{"compound": "AgCu₂PTe₄", "space_group": "No. 1", "method": "TASK", "electronic DOS in a window of about ±0.4 eV centered on the Fermi energy [states/eV per atom]": 0.401}
{"compound": "V2ZrTaW4Si4", "space_group": "Amm2", "method": "optB86b-vdW", "electronic DOS in a window of about ±0.4 eV centered on the Fermi energy [states/eV per atom]": 0.791}
{"compound": "SnSiCo6Ge4", "space_group": "P6/mmm", "method": "WC", "remark": "doubtful", "electronic DOS in a window of about ±0.4 eV centered on the Fermi energy [states/eV per atom]": 0.552}
{"compound": "GeSi₁₀C₅", "space_group": "No. 156", "method": "rev-vdW-DF2", "electronic DOS in a window of about ±0.4 eV centered on the Fermi energy [states/eV per atom]": 0.197}